[DFT-r2SCAN] TaIrCoAl (#160), (110) in-plane biaxial strain of -3%: magnetic moment = 0.0 Bohr magnetons per atom